When the Zn self-interstitial in CdZn₄S₅ in P3m1 (in the growth that favours it most) is calculated with r2SCAN with HSE06 band edges (remark: further charges may be stable), the E_form at the VBM (q = +2) is -0.34 eV, the E_form at the VBM (q = +1) is 1.23 eV and the E_form at the VBM (q = 0) is 3.00 eV.

We ran HSE on a Si-site vacancy complexed with substitutional Sc on the Si site in 4H-silicon carbide in P6₃mc (remark: Sc_Si–v_Si(-4) may not be converged; Sc_Si–v_Si can rearrange into a lower defect) and found that its μ_spin(q = -4) is 1 Bohr magnetons.

We ran r²SCAN on a (001)-oriented VRh surface in P4/mmm (a half layer of Rh termination above V) and found that its outward relaxation of surface Rh atoms relative to the slab center is -0.18 Å.

We ran r²SCAN on a (103)-oriented BaCoRhGe₂ surface in I4̄m2 (Rh termination above Ge and, on the other side, Co termination above Ge) and found that its mean surface energy γ is 0.97 J/m2 and its mean direction-averaged surface stress (tensile positive) is -0.2 N/m.

When the (110) surface of TiW3 in P4/mmm (ending in 2 W over TiW) is calculated with r²SCAN, the work function Φ is 4.2 eV.

When a Sb-site vacancy in Ti₂Rh₂SbAs in Pm (site 1b at 0.37 0.5 0.62, in the growth that favours it most) is calculated with r2SCAN with HSE06 band edges (remark: further charges may be stable), the ΔH_f (E_F = E_VBM + E_g/2) is 3.53 eV.

When a W antisite on the Sr site in Sr₃WN₄ in Pmn2₁ (site 4b at 0.24 0.33 0.5) is calculated with r2SCAN with HSE06 band edges, the (4+/3+) transition level above the valence band is 1.18 eV, the (4+/3+) transition level below the conduction band is 1.95 eV, the (3+/2+) triple donor level above the valence band is 1.38 eV, the (3+/2+) triple donor level below the conduction band is 1.75 eV, the (2+/+) double donor level above the valence band is 2.17 eV and the (2+/+) double donor level below the conduction band is 0.96 eV.

When a (001) slab of Ag₂S₂O₇ (silver pyrosulfate) in P1̄ (a half layer of O termination above a half layer of O and S) is calculated with r²SCAN, the outward relaxation of surface O atoms relative to the slab center is -0.12 Å.